Simulation summary

At the r2SCAN level, the Rh_Si defect in β-Si3N4 (total magnetic moment 1 μB for q = -4 and 0 μB for q = -5) (remark: an unsure charge correction; this method missed its lab check) shows a transition level above valence band (-4/-5) of 4.89 eV and a transition level below conduction band (-4/-5) of 0.10 eV.
At the HSE06+rVV10 on r2SCAN+rVV10 geometries level, K/1T-SnS2 monolayer with one upper-face S monovacancy (one K atom, no substrate) (remark: the same calculation in r2SCAN+rVV10 missed its lab check) shows a binding energy (at its deepest site, against the free atom, positive if bound) of 2.98 eV, an energy relative to the free atom (at the transition state for passing through) of -0.47 eV, an energy relative to an adatom on the pristine sheet (at its deepest site) of -0.41 eV and an energy relative to an adatom on the pristine sheet (at the transition state for passing through) of 2.10 eV.
At the HSE06 level, interstitial vanadium inside the layer in free-standing monolayer 2H-MoTe2 (remark: not checked against measurements) shows a binding energy of the free neutral atom to the sheet (positive if bound) of 3.12 eV.
At the r2SCAN level, a Ga atom (neighbours O at 1.87, 1.95, 1.95 and 1.98 Å; H at 1.72 Å; nearest metal Zn at 2.90 Å; 1.72 Å from the defect) at interstitial H (charge -1; as H on metal; nearest metals Ga at 1.7 Å, In at 1.9 Å, Zn at 2.7 Å, In at 3.1 Å and Zn at 3.2 Å) in amorphous In-Ga-Zn oxide (In:Ga:Zn = 1:1:2) (remark: not checked against measurements; a learned potential made the glass; usually not the lowest form at this charge; without the cell's charged background, about 0.2 eV higher per unit of positive charge; with the core hole its sign may differ) shows an initial-state Ga 1s binding-energy shift (relative to its element's mean in the defect-free film) of 0.26 eV and an initial-state Ga 1s binding-energy shift (relative to the same atom without the defect) of 0.20 eV.